{"formula": "AlSiP", "sg": "Cm, #8", "xc": "r2SCAN meta-GGA", "mean atomic volume [Å³/atom]": 20.5}
{"formula": "Na2CdSTe", "sg": "P3m1, #156", "xc": "mBJ", "average electron effective mass [m₀]": 0.23}
{"formula": "SrCa2N2", "sg": "P-3m1", "xc": "r2SCAN meta-GGA", "density [g/cm³]": 3.499, "average nearest-neighbor distance [Å]": 2.487, "unit-cell edge length a [Å]": 3.984, "c lattice constant [Å]": 6.758, "average nearest-neighbor distance at the 7-coordinate N site [Å]": 2.636}
{"formula": "NbO-type MoN", "xc": "PBEsol+DMFT", "largest long-lived d-shell local moment in the paramagnetic state [μB]": 0.085, "instantaneous d-shell moment (maximum over sites) [μB]": 1.703, "quasi-particle mass in units of the bare band mass": 1.113}
{"formula": "akimotoite (MgSiO3)", "experiment": "density 3.8 g/cm³ (akimotoite), a = 4.728, c = 13.559 Å (ilmenite type)", "xc": "r2SCAN meta-GGA", "density [g/cm³]": 3.805, "average nearest-neighbor distance [Å]": 1.810, "unit-cell edge length a [Å]": 4.731, "c lattice constant [Å]": 13.56, "average nearest-neighbor distance at the 3-coordinate Mg site [Å]": 1.992}
{"formula": "HfTi2Ru3Fe3Ge3", "sg": "Imm2, #44", "xc": "r2SCAN+rVV10", "formation energy per atom [eV atom⁻¹]": -0.48}
{"formula": "Ba2SeH2", "sg": "I4/mmm, #139", "xc": "HSE06 hybrid DFT", "density [g/cm³]": 4.884, "average nearest-neighbor distance [Å]": 2.804, "unit-cell edge length a [Å]": 4.182, "c lattice constant [Å]": 13.82, "average nearest-neighbor distance at the 4-coordinate Ba site [Å]": 2.633}
{"formula": "LiBeAs", "sg": "P63/mmc", "xc": "r2SCAN meta-GGA", "remark": "doubtful", "lattice thermal conductivity parallel to c (300 K) [W/m·K]": 1.611}